First-principles data

[PBEsol] tetragonal CoHfPd (space group I4mm): bulk modulus = 171 GPa
[EV93] tetragonal CrIr6Ta (space group P4/mmm) (remark: doubtful): refractive index at 589 nm = 4.558
[SCAN+rVV10] trigonal Hf2S6Se4Sn3 (space group P3m1), under an applied pressure of 1 GPa: hole mass (harmonic mean over directions) = 0.335 m_e
[MN12-SX] orthorhombic BiO4Sc (space group Cmmm), (010) plane strained biaxially by -0.5%: theoretical smallest direct gap = 2.272 eV, median energy of the optical transitions = 8.697 eV
[HSE06] rhombohedral Cr2NiO6Sn (space group R3): largest spin moment on one atom = 2.905 μB
[HSE12s] cubic Co3Si (space group Pm-3m), FM: theoretical band gap = 0.00 eV [measured: Co3Si (phase not stated): band gap = 0 eV (metallic, no gap)]
[HSE06] orthorhombic AlF5Na2 (space group Immm): theoretical band gap = 8.70 eV
[OFR2] Ba2MnMoO6 (space group Fm-3m), at 10 GPa (remark: doubtful): theoretical band gap = 0.00 eV
[r2SCAN] rhombohedral Be2Hg3S5 (space group R3m), -1% uniaxial strain parallel to [0001]: hole mass (harmonic mean over directions) = 0.289 m_e, energy relative to the unstrained cell = 0.807 meV/atom, uniaxial stress, positive in tension = -1.207 GPa
[BLYP] Cs2InH5 (space group P4/mmm), +2% uniaxial strain along [110]: mean electron effective mass = 0.42 electron masses
[GW (G₀W₀@PBEsol)] LaF3 (space group P63/mmc), -2% uniaxial strain along [0001]: theoretical smallest direct gap = 10.75 eV, median energy of the optical transitions = 16.26 eV [measured: unstrained LaF3 (P-3c1): band gap = 9.7 eV]
[PBEsol] orthorhombic NiOZr3 (space group Cmcm), +1% uniaxial strain parallel to [100]: density of states within about 0.2 eV of the Fermi level = 0.683 states/eV per atom, energy relative to the unstrained cell = 1.086 meV/atom, uniaxial stress, positive in tension = 2.175 GPa
[MACE-MPA-0 (machine-learned potential)] orthorhombic CoFe3Ni2Pt2 (space group Pmmm), -0.75% uniaxial strain parallel to [100]: volume = 12.7 Å³ per atom
[SOGGA] Sr2Lu2O5 (space group P4/mmm): lowest optical phonon at the zone centre (negative if imaginary) = -82.69 cm⁻¹
[HSE06] LiAl2B6 (space group P6/mmm): lowest optical phonon at the zone centre (negative if imaginary) = 267.3 cm⁻¹
[PET-MAD-S 1.6 (machine-learned potential)] trigonal C2Sc3 (space group P-3m1) (remark: doubtful: it relaxed to a cell whose proportions differ from the given one's by over 8%): shear modulus (Hill average) = 60.14 GPa, Young's modulus (Hill average) = 146.4 GPa, elastic constant C11 = 206.9 GPa, elastic constant C12 = 73.45 GPa, elastic constant C13 = 46.91 GPa, elastic constant C33 = 95.93 GPa